Computed values

TS1 for Ge-O cleavage of GeH(SiH3)2-OH (SiGe cluster model) by HF + H3O⁺ in aqueous solution, 3 further explicit waters, etchant at 1 mol/L, its parts already together, associative path; at this point: Ge-F forms and H transfer; ωB97M-V/SMD//B3LYP-D4; Wiberg bond index (WBI) for the Ge-O bond to the departing group 0.44; IAO net charge q(Ge) of the central atom 0.45 e; IAO charge q(O) of the leaving atom -0.70 e; Wiberg index of the developing Ge···F bond 0.19
transition state 2 in the aqueous-phase scission of the Ge-O bond of Ge(OGeH3)(OH)2-OGeH3, a cluster model of GeO2, by intact-O-O H2O2, 3 further explicit waters, etchant at 1 mol/L, associative path; at this point: H transfer; ωB97M-V/SMD//B3LYP-D4; Wiberg bond index (WBI) for the Ge-O bond to the departing group 0.53; IAO net charge q(Ge) of the central atom 1.70 e; IAO charge q(O) of the leaving atom -0.87 e
second transition state in the aqueous cleavage of the Ge-O bond of Ge(GeH3)2(OH)-OGeH3 (a cluster model of germanium's native oxide) by OH⁻, 3 further explicit waters, etchant at 1 mol/L, associative path; at this point: Ge-O breaks; ωB97M-V/SMD//B3LYP-D4; Wiberg bond index (WBI) for the Ge-O bond to the departing group 0.08; IAO net charge q(Ge) of the central atom 0.92 e; IAO charge q(O) of the leaving atom -0.99 e